Q: What does LDA give for the (100) surface of strontium telluride SrTe₃ in P4̄2₁m (3.9 Å thin film)?
A: The computed bandgap is 0.59 eV.